DFT results

When a fluorine antisite on the oxygen site (F_O) in SbOF3 in #2 (Wyckoff position 2i (0.03, 0.77, 0.68)) is calculated with r2SCAN+rVV10 with HSE06 band edges, the transition level (1+/1-) above E_v is 3.50 eV and the transition level (1+/1-) below E_c is 1.39 eV.
When interstitial titanium (Ti_i) diffusion in zinc selenide in #216 (zinc-blende, q=+1, unpaired electrons: 3) is calculated with r2SCAN (remark: The search reached its limit of time before it had tried every likely hop, so a lower path is likelier than usual; If the spin changes on the way, to 1 unpaired electrons, the barrier in r2SCAN could be as low as 1.28 eV), the migration barrier for 3D diffusion is 1.47 eV.
We ran r2SCAN on N on C's site next to N on C's site in 4H-SiC in P63mc and found that its binding energy of the complex for N_C¹⁺ + N_C¹⁺ -> (N_C–N_C)²⁺ (positive means attraction) is -0.48 eV.
When a random alloy of Sn0.257Sr0.743Te in Fm-3m is calculated with r2SCAN+rVV10, the mean Sn–Te NN distance is 3.25 Å and the mean Sr–Te NN distance is 3.32 Å.
We ran r2SCAN on the (100) surface of CaTa2O6 in Pnma (ending in 2 O over Ca, from the bulk band edges) and found that its ionization potential (IP) is 7.6 eV.
We ran r2SCAN+rVV10 with HSE06 band edges on substitutional zirconium on the lanthanum site (Zr_La) in potassium lanthanum sulfide in #166 (growth conditions giving the lowest defect formation energy) (remark: further charges may be stable) and found that its charge-state +1 formation energy (E_F at the VB maximum) is -2.21 eV, its charge-state 0 formation energy (E_F at the VB maximum) is 0.52 eV, its charge-state -1 formation energy (E_F at the VB maximum) is 4.24 eV and its charge-state -2 formation energy (E_F at the VB maximum) is 8.03 eV.
We ran HSE06 on the Dy4B4O11F2(20-1) surface in #15 (BOF-terminated, with O beneath, from the bulk band edges) (remark: 4f levels left out) and found that its CBM depth below vacuum is 1.1 eV.
When the (100) face of potassium lead hexanitronickelate(II) in #202 (terminated by 2 O, with a half-occupied layer of K and N beneath, from the bulk band edges) is calculated with HSE06, the CBM depth below vacuum is 3.2 eV.
We ran r2SCAN+rVV10 on the Ga7AlSb8(110) surface in #216 (Ga4Sb4-terminated, with Ga3AlSb4 beneath, from the bulk band edges) and found that its CBM depth below vacuum is 4.1 eV.
We ran r2SCAN on BaBiBS4 in #12 and found that its first-neighbor distance r(B–S) is 1.79 Å, its first-neighbor distance r(Bi–S) is 2.51 Å and its first-neighbor distance r(Ba–S) is 3.24 Å.
We ran r2SCAN on the Sr2AgCuO4(111) surface in #123 (O-terminated, with Sr2AgCuO2 beneath) and found that its half the trace of the surface stress tensor (tensile positive) is 1.1 N/m.
When the magnesium sesquicarbide(001) surface in #12 (Mg-terminated, with C beneath, from the bulk band edges) is calculated with HSE06, the CBM depth below vacuum is 1.0 eV.